At the LDA on r²SCAN+rVV10 geometries level, a freestanding (001)-oriented Hf0.5Zr0.5O2 thin film 6 cation layers thick, cut from the ferroelectric orthorhombic Pca2_1 phase (polar axis c, Hf and Zr in alternate planes, 1×2 cell, with 2 × (OH⁻ added on the positive face and H⁺ added on the negative face), doped with 1 Ta for Hf and 1 N for O per 53 Å² cell, dopants in the middle layers) (remark: not checked against measurements) shows a Ta solution energy with monoclinic TaON as source and monoclinic HfO2 as sink of 0.545 eV per Ta.
At the LDA on r²SCAN+rVV10 geometries level, an unsupported (-111) nanosheet comprising 6 cationic layers of m-ZrO2 (P21/c) (bare, doped with 1 Ta for Zr and 1 N for O per 44 Å² cell, dopants in the outermost cation layer) (remark: not checked against measurements) shows a Ta solution energy with monoclinic TaON as source and monoclinic ZrO2 as sink of 0.164 eV per Ta and a dopant-induced shift in the vacuum-level step ΔE_vac (dopant side minus far side) of -0.17 eV.